Simulation summary

Within LAK, a neutral Ti-on-Ag antisite in Ti2AgAl3 (P3m1) (24-atom cell, from the pure elements) (remark: doubtful: it includes the strain energy of another functional's geometry) is found to have a formation energy of -0.14 eV. V_Al^0 (site 5 of 6) in trigonal Al6Ga2N7P (P3m1) (supercell size: 48 atoms, reference: pure elements) was studied in r2SCAN+SOC (remark: doubtful: it includes the strain energy of another functional's geometry), where its formation energy equals 1.53 eV.